Simulation summary

- gas-phase reaction CoCp2 → Co + [CH]1[CH][CH][CH]([CH]2[CH][CH][CH][CH]2)[CH]1: optB88-vdW//PBE0-D3(BJ) (remark: the same calculation in ωB97M-V missed its lab check on main-group barriers; the saddle lies below the separated products; a ground state's spin is unsure; a bond opens before this saddle, over an unknown barrier; the products need a change of spin) ΔH‡ at 298 K for one step 250.6 kJ mol⁻¹
- ScF3(100) at its fivefold site, reaction ScCl2* + F* + HCl(g) → ScCl3* + HF(g) at a top Sc atom (originally bonded to 5 F), 1.62 nm² cell: ωB97M-V//r2SCAN+rVV10 (remark: not checked against measurements; a state may be metastable) reaction energy of ligand uptake 0.30 eV
- Cu(111) (clean surface), tetraisopropoxohafnium adsorbed on a full inhibitor layer of acetylacetone (enol) (bound by Hacac → C5H7O2* + ½ H2; 2.7 per nm²), 1.48 nm² cell, gas at 10 Pa: transition-state theory on r2SCAN+rVV10 (remark: not checked against measurements; the inhibitors move aside, over an unknown barrier; with estimated vibrations) log10 of the equilibrium fractional coverage by the intact molecule at 250 °C, ignoring reactions -7.2
- alpha-quartz SiO2 (P3221), Zn on Si's site, charge -2: r2SCAN (remark: such values missed their lab check; the frozen core may make Si's shifts 10 to 20% too large) initial-state chemical shift of the Si 2p binding energy with respect to the defect-free host, averaged over 4 atoms located 3.1 Å from the center of the defect -2.52 eV
- bare Mo(110) vs. a-SiO2 (4.1 OH/nm²), initial uptake of tricarbonyl(1,3-cyclohexadiene)ruthenium with no inhibitor, precursor at 10 Pa: transition-state theory on optB88-vdW//r2SCAN+rVV10 (no better than guessing on published processes) (remark: r2SCAN+rVV10 missed its lab check on sticking probabilities; first steps on ideal surfaces, not a film's selectivity; one patch of a glass that a learned potential made; the limits are for a further step that takes 1 s or no time; the slab has a lower form; this approach missed its lab check on selectivity; uptake on Mo(110) may be too high; uptake on SiO2 may be too low) lower bound on the orders of magnitude by which uptake is faster on Mo(110) than on SiO2 at 150 °C 1.5, lower bound on the orders of magnitude by which uptake is faster on Mo(110) than on SiO2 at 250 °C 2.3, lower bound on the orders of magnitude by which uptake is faster on Mo(110) than on SiO2 at 350 °C 2.8, log10(uptake rate on Mo(110) / uptake rate on SiO2) at 150 °C, upper limit 10.0, log10(uptake rate on Mo(110) / uptake rate on SiO2) at 250 °C, upper limit 10.7, log10(uptake rate on Mo(110) / uptake rate on SiO2) at 350 °C, upper limit 9.7
- neutral Ar atom interacting with a neutral Tc atom in vacuum, lowest electronic state found, relative to the separate atoms: scalar-relativistic r2SCAN (remark: not checked against measurements; r2SCAN's free Tc atom has a configuration that isn't the lowest in CCSD(T)) energy relative to the separated atoms at R = 0.9 Å 187.7 eV, energy relative to the separated atoms at R = 1 Å 118.4 eV, energy relative to the separated atoms at R = 1.1 Å 76.95 eV, energy relative to the separated atoms at R = 1.2 Å 51.50 eV, energy relative to the separated atoms at R = 1.3 Å 34.43 eV, energy relative to the separated atoms at R = 1.4 Å 23.22 eV
- gaseous POBr3⁻, doublet, anion of: tribromooxophosphorus: ωB97X-D3(BJ) net atomic charge of phosphorus in the Hirshfeld scheme 0.26 e, net atomic charge of oxygen in the Hirshfeld scheme -0.40 e, lowest Hirshfeld (stockholder) charge at any one bromine centre -0.31 e, max. Hirshfeld charge on one Br atom -0.25 e, net Hirshfeld spin population at the P site 0.25, net Hirshfeld spin population at the O site 0.00
- aqueous cleavage of the Si-O bond of Si(C3H7)(OH)2-OSiH3 (a cluster model of a low-k film or a silane's monolayer) by water (helped by H3PO4), 3 further explicit waters, etchant at 1 mol/L, an alternative to the lowest path found, direct path with no adduct: ωB97M-V/SMD//B3LYP-D4 (remark: this method missed its lab check) ΔG‡ at 25 °C (maximum rise in G from the reactants or any prior minimum) 100.8 kJ mol⁻¹